Calculated properties

crystal	system	method	remark	result
SiO2(101) (α-cristobalite, 4.9 single silanols/nm²)	band of the skeletal bend at CH bonded to two C and Hf (the lower in wavenumber of 2 such; 4 modes per cell) at the reacting site after the step O-Hf(C5H5)2Cl* + H2O → O-Hf(C5H5)2(OH)* + HCl (earlier: HfCp2Cl2 binds at O-H and loses Cl as HCl), cell area 1.6 nm²	DFT-PBEsol	not checked against measurements; another conformer than in r2SCAN+rVV10; the product may have lower forms	IR intensity per cell with the field normal to the surface 3.1 km/mol
β-phase Si3N4 (0001) surface with areal densities of 6.0 NH2/nm² and 6.0 NH/nm²	band of the N-H stretch of hydrogen-bonded NH2 bonded to Si (the lower in wavenumber of 2 such; one mode per cell) at the reacting site after the step N-Hf(NH2)(NMe2)2* + NH3 → N-Hf(NH2)2(NMe2)* + HNMe2 (earlier: Hf(NMe2)4 binds at N-H and loses NMe2 as HNMe2, then NH3 replaces the grafted group's NMe2 with NH2, releasing HNMe2), cell area 1.5 nm²	rev-vdW-DF2	not checked against measurements; the product may have lower forms	IR intensity per cell with the field normal to the surface 56 km/mol
clean Co(0001)	band of the Co-C stretch of CH bonded to two C and Co (mixed with the motion of the slab's own bonds; one mode per cell) at the reacting site after the step aniline → NHPh* + H* (aniline dissociates at a bond to H), cell area 0.8 nm²	r²SCAN+rVV10	not checked against measurements; the product may have lower forms	IR intensity per cell with the field normal to the surface 0.2 km/mol
OH–Si(111) with one OH on every atop site	band of the skeletal bend at Mo bonded to Cl and three O (mixed with the torsion of OH bonded to Si; 2 modes per cell) at the reacting site after the step O-H* + MoO2Cl2 → O-MoO2Cl* + HCl, cell area 1.2 nm²	DFT-PBEsol	not checked against measurements; an idealized termination; the product may have lower forms; rough, from few k-points	infrared band strength per cell, summed over the two in-plane axes 340 km/mol
OH-terminated α-Al2O3(0001) with 15.3 bridging OH nm⁻²	band of the symmetric Hf-O stretch of O bonded to C and Hf (mixed with the motion of the slab's own bonds; one mode per cell) at the reacting site after the step O-H* + Hf(OMe)4 → O-Hf(OMe)3* + MeOH, cell area 1.4 nm²	r²SCAN+rVV10	not checked against measurements; the product may have lower forms; less sure, as it couples to atoms that were held	IR intensity per cell with the field normal to the surface 1.7 km/mol
(2×2)-O/Ru(0001), 0.25 ML in hcp hollow sites	band of the C-H stretch of CH3 bonded to N (the lower in wavenumber of 2 such; one mode per cell) at the reacting site after the step SiMe3(NMe2) → SiMe3* + NMe2*, cell area 1.0 nm²	r²SCAN+rVV10	not checked against measurements; the product may have lower forms	IR intensity per cell with the field normal to the surface 5.3 km/mol
a-InGaZnO4 surface at a coverage of 6.9 OH/nm²	band of the antisymmetric deformation of SiH3 bonded to O (mixed with the bend of OH bonded to Ga and In; the higher in wavenumber of 2 such; one mode per cell) at the reacting site after the step O-H* + SiH3(NiPr2) → O-SiH3* + HNiPr2, cell area 1.2 nm²	r²SCAN+rVV10	not checked against measurements; one small patch, and a learned potential made the glass; the product may have lower forms	IR intensity per cell with the field normal to the surface 7.2 km/mol
hydroxylated (001) surface of monoclinic HfO2 with 7.6 bridging OH groups per nm²	band of the antisymmetric Hf-O stretch of OH bonded to two Hf (mixed with the symmetric Hf-O stretch of OH bonded to two Hf; Hf-O stretch of OH bonded to two Hf; 2 modes per cell) at the reacting site after the step O-H* + O-HfCl3* → (O)2HfCl2* + HCl (earlier: HfCl4 binds at O-H and loses Cl as HCl; one surface proton had also moved), cell area 1.1 nm²	r²SCAN+rVV10	not checked against measurements; the product may have lower forms; less sure, as it couples to atoms that were held	IR intensity per cell with the field normal to the surface 8.7 km/mol